DFT results

DFT-HSE06 run on GdAuOSe in P4/nmm, No. 129 finished: net magnetization = 1.75 μB/atom
DFT-r2SCAN run on Ti3MoAl2 in P-3m1, -1.5% uniaxial strain along [0001] finished: cell volume per atom = 15.8 Å3/atom
r2SCAN+D3(BJ)-ATM run on Ag₂IrI₆ in R3̄, No. 148 finished: calculated Eg = 0.00 eV
DFT (LDA) run on C₂H₆Zn in P2₁/c, No. 14, under 2 GPa pressure finished: hole eff. mass (directional harmonic avg.) = 1.482 m_0